ReWS₃Te [P3m1], [0001]–[11̄00] shear strain: +1.12% by rVV10 → lowest optical phonon frequency at Γ (imaginary shown as negative) 18.72 cm^-1
CuIr₂Ba [R3m], (0001)-plane biaxial strain: -3.6% by r2SCAN-L → density of states within about 0.2 eV of the Fermi energy 0.996 states/eV per atom, Fermi-surface average of v_F 2.679 10⁵ m/s, E_strain 68.86 meV per atom, ⟨σ_∥⟩ (tension positive) -13.73 GPa
Sn6SSe4Te [P3m1] by MVS → computed VBM–CBM gap 0.0 eV
VAs4 [C2/c] by r²SCAN → cell volume per atom 19 A^3/atom
CuAsS [P-3m1], -2.4% biaxial strain in the (10-10) plane by PBEsol+D3(BJ) → computed VBM–CBM gap 0.0 eV
TaCa₂RbO₅ [Immm] by SevenNet-l3i5 (machine-learned potential) → ΔH_f -2.8 eV atom⁻¹
PdKCsGe₂ [P6̄m2] by r²SCAN (remark: without LO-TO splitting) → top zone-centre optical mode 397 cm^-1
GaAlMn₂LaC [P4mm] by HSE06 (remark: doubtful) → C44 76.24 GPa, Poisson's ratio (Voigt–Reuss–Hill average) 0.204, aggregate compressional wave velocity V_P 5.533 km/s, isotropic aggregate V_S 3.374 km/s, θ_D from the mean sound velocity 433.5 K
Mg₃GeO [Pm3̄m] by MACE-MPA-0 (machine-learned potential) → cell volume per atom 16 A^3/atom
Ba₄TeSeH₄ [Cmmm] by PBEsol → compression modulus 35 GPa
NaInSe2 [R-3m] by PBEsol → ΔH_f -0.8 eV atom⁻¹
Al₂ZnZr [P4/mmm] by r²SCAN → cell volume per atom 17 A^3/atom
CuAgTi₂ [P4mm] by PET-MAD-S 1.6 (machine-learned potential) → C44 86.85 GPa, Poisson's ratio (Voigt–Reuss–Hill average) 0.303, aggregate compressional wave velocity V_P 5.151 km/s, isotropic aggregate V_S 2.736 km/s, θ_D from the mean sound velocity 364.4 K
PdCs₂S₂ [Immm] by MS2 (remark: doubtful: it includes the strain energy of another functional's geometry) → ΔH_f -1.0 eV atom⁻¹
Sn₄CuPd₂ [R3̄m], (101̄0)-plane biaxial strain: -0.8% by HSE12 → density of states within about 0.2 eV of the Fermi energy 0.276 states/eV per atom, E_strain 1.032 meV per atom, ⟨σ_∥⟩ (tension positive) -0.998 GPa
GaZnHf₂ [Amm2] by PBEsol → density of states within about 0.2 eV of the Fermi energy 0.744 states/eV per atom, Fermi-surface average of v_F 4.064 10⁵ m/s, polycrystalline shear modulus in the Voigt-Reuss-Hill approximation 69.37 GPa, isotropic Young's modulus in the Voigt–Reuss–Hill (VRH) scheme 176.5 GPa, direction-averaged ω_p 4.749 eV, product of resistivity and electron mean free path, averaged over directions 10.93 10⁻¹⁶ Ω m²